## Ga7P2As5 in No. 8, As_P[0] (site 2 of 2), 28 atoms/cell
M08-HX results
theoretical max. energy gap near EF: 3.832 eV
theoretical energy gap between occupied and unoccupied states: 3.832 eV

## YPtAg2 in No. 139, (100) surface, d_slab = 8.0 Å
PET-OMAD-S (machine-learned potential) results
surface energy σ: 1.51 J m-2

## Mg6GaAl in No. 123, V_Al[0], vs. pure elements, 64 atoms/cell
BEEF-vdW results
remark: doubtful: it includes the strain energy of another functional's geometry
ΔEf: 0.95 eV

## SrPt3Si2 in P6/mmm, Sb substituting for Si, 16.7% Sb
DFT-HSE06 results
N(E) within ~0.4 eV of EF: 0.390 states/eV per atom